Calculated properties

At the r2SCAN+rVV10 with HSE06 band edges level, a MoSi2(110) (I4/mmm) contact to K2S(111) (Fm-3m) (remark: this method failed a lab check: a barrier's change between two metals on one substrate) shows a ΦBn of 2.05 eV and a ΦBp of 1.30 eV. According to DFT-HSE06, interfacial indium impurity on germanium lattice sites, NiGe(001) on Ge(001) (1.03×10¹⁴ per cm²) (remark: the Fermi level reaches a band edge; this method puts another site lower; an idealized interface; the same calculation in r2SCAN failed its lab check) has a ΦBn of 0.74 eV and a ΦBp of 0.00 eV.